Q: What does r2SCAN give for Sr2CaSi2 (Immm)?
A: The imaginary part of the interband dielectric function at 3 eV is 12 and the imaginary part of the interband dielectric function at 5 eV is 5.6.

Task: estimate the r2SCAN result for Al2Pd5U (I4/mmm).
Answer: Pd–Al nearest-neighbor distance 2.56 Å and U–Pd nearest-neighbor distance 2.94 Å

Q: What does HSE06 give for Ra4Te3Se (Cmmm)?
A: The computed E_gap is 2.58 eV.

Task: estimate the r2SCAN+rVV10 result for Tb4Bi3 (I-43d).
Answer: absolute local spin moment on Tb with SOC included and 4f moments omitted 0.31 Bohr magnetons and total spin magnetization (SOC included, 4f moments excluded) 2.61 μB per formula unit

Task: estimate the r2SCAN result for ScMgCd2 (Fm-3m).
Answer: C_abs/V of a small sphere in water (400–700 nm) 15 μm²/μm³ and C_abs/V of a small sphere in water (700–1350 nm) 6.7 μm²/μm³

Task: estimate the r2SCAN+rVV10 result for KAgCu2Te2 (C2/m).
Answer: ΔE_hull 15 meV per atom, atomization energy per atom 3.30 eV per atom, ρ_calc 6.07 g/cm^3 and heat of formation with spin-orbit effects included -0.397 eV per atom

Q: What does r2SCAN give for InPt2Gd (P63/mmc)?
A: The total DOS at the Fermi energy calculated with SOC is 0.49 per eV per atom.

Q: What does r2SCAN give for Al2Cu2Ni2ZrHf (P-4m2)?
A: The density of states at the Fermi level is 0.39 per eV per atom.